Computed values

Crystal	Space group	Theory	Result
hexagonal Ac3Pt5 intermetallic	P-62m	r2SCAN	shear modulus of elasticity 31 GPa; modulus of elasticity in tension 83 GPa
monoclinic VB3 (vanadium boride)	C2/m	r2SCAN	Wulff shape elongation 1.21; degree of flatness of the equilibrium particle shape 1.07; fraction of the Wulff shape covered by the predominant {hkl} family 39 %; area-averaged γ of the equilibrium crystal shape (ECS) 2.91 J m-2; ΔEf (5 nm particle) -0.362 eV per atom; ECS sphericity 0.92
ScHf2Sn	Cmcm	r2SCAN+rVV10	crystal density 10.02 g/cc; signed distance to the hull of all other phases (positive above) 126 meV/atom; cohesive energy of the solid 5.59 eV per atom; density of states at the Fermi level 0.66 per eV per atom
cubic CaPd3 intermetallic	Pm-3m	r2SCAN	crystal density 8.74 g/cc; signed distance to the hull of all other phases (positive above) 49 meV/atom; cohesive energy of the solid 4.12 eV per atom; density of states at the Fermi level 0.72 per eV per atom